Calculated properties

formula	symmetry	method	result
Ba₃Au	P3̄m1	r2SCAN	volume 54.6 Å³/atom
Li₃NiNCl	Imm2	PBEsol	phonon-limited resistivity at 300 K along the best direction 1.47 μΩ cm; ratio of the highest to the lowest resistivity by direction 420.69; resistivity at 300 K of a square wire 8 nm wide 2.8 μΩ cm
Sr2Hg2I	P63/mmc	PBEsol	net magnetic moment 0.00 μB/atom
Ba(N₃)₂	C2/m	HSE06	net magnetic moment 0.00 μB/atom